DFT results

At the DFT-r2SCAN level, Ag diffusion along the Σ17 (410)[001] symmetric tilt grain boundary in fcc Cu (remark: this method missed its lab check; may depend on the cell's width) shows an energy barrier for Ag interstitial or interstitialcy migration along [001] of 1.06 eV and an energy barrier for Ag interstitial or interstitialcy migration along [1-40] of 2.00 eV.